DFT results

According to r2SCAN meta-GGA, BaGa$_{4}$Pd$_{2}$Pt (space group R$\bar{3}$m) has a NN Pd–Ga separation of 2.62 Å, a NN Pt–Ga separation of 2.65 Å and a NN Ba–Ga separation of 3.36 Å.